Computed values

| crystal | symmetry | case | theory | remark | result |
|---|---|---|---|---|---|
| InSbGeTe4 | R3m | +2% equibiaxial strain in (0001), other strain components zero | r2SCAN+rVV10 | - | E_strain 7.589 meV per atom; mean biaxial stress (tension positive) 1.914 GPa |
| W5Ti3 | P-4m2 | - | PET-MAD-S 1.6 (machine-learned potential) | - | bulk modulus B 204 GPa |
| ScNi5Al4 | P4/mmm | - | vdW-DF3-opt2 | - | density of electronic states g(E) within roughly 0.2 eV on either side of the Fermi level 0.504 states/eV per atom |
| ZrSnC2 | P3m1 | - | r2SCAN | doubtful | hole conductivity effective mass (directional harmonic mean) 0.910 m_0 |
| Ni5AlAs | P4/mmm | - | PBEsol | - | calculated band gap 0.00 eV |
| TlAlSSe | Pm | - | LDA | doubtful: it includes the strain energy of another functional's geometry | formation energy -0.46 eV atom⁻¹ |
| Ba4HfGe3O12 | P4/mmm | - | DD-RSH-CAM | - | calculated direct gap Eg,dir 4.572 eV |
| Sc2InAl2GaN6 | Pm | - | PBEsol | - | bulk modulus B 219 GPa |
| SrSnS3 | Pnma | keeping the CaSnS3 lattice | HSE06 | - | calculated band gap 1.74 eV |
| ordered PbS0.25Se0.75 | P4/mmm | - | HLE16 | - | calculated direct gap Eg,dir 1.449 eV |
| stannite Cu2ZnGeSe4 | I-42m | - | HSE06 | - | formation energy -0.49 eV atom⁻¹ |
| ordered In2Sn0.5Ge0.5S | I-4 | - | WC | doubtful: it includes the strain energy of another functional's geometry | excess enthalpy over a mechanical mixture of I-42d In2SnS and I-42d In2GeS 5.999 meV per atom |